r²SCAN run on (1 0 5) ordered Mg0.2Cd0.8Cu surface (#123) finished: surface energy per unit area = 1.03 J/m²
r²SCAN run on Rb6BaBi7O21 (R-3), (10-11) surface finished: surface energy per unit area = 0.70 J/m²
r²SCAN run on (0 0 1) ScZr2Nb12 surface (#139) finished: surface energy per unit area = 1.15 J/m²
r²SCAN run on (1 0 0) LuCuZnAs2 surface (#62) (remark: perhaps lowered by a distortion) finished: surface energy per unit area = 0.82 J/m²
r2SCAN+rVV10 run on (11-22) Au2Bi3 surface (#194) finished: surface energy per unit area = 0.63 J/m²
r²SCAN run on (1 0 0) Ba6Mg23Si surface (#225), terminated at a different atomic plane finished: surface energy per unit area = 0.63 J/m²
r²SCAN run on (1 1 2) ordered CaGdTiTa0.75Nb0.25O7 surface (#10) finished: surface energy per unit area = 1.43 J/m²
r²SCAN run on (1 2 0) HfTa8MoGa2 surface (#66) finished: surface energy per unit area = 2.51 J/m²